First-principles data

1. H-terminated Si(110) (one H per surface Si) after addition of 3.2 HF per nm², recoil ejection of SiF3 from the surface, center-of-mass impulse on SiF3 along the outward normal, with its Si atom 0.97 Å below the highest atom and 1 Si-Si bond to the substrate, cell area 1.25 nm², T = 0 K: r2SCAN length of its Si-Si bond to the surface (before the kick) 2.33 Å, mean internal Si-F bond length of the group before the kick 1.59 Å, total QTAIM charge of the group prior to recoil -0.38 e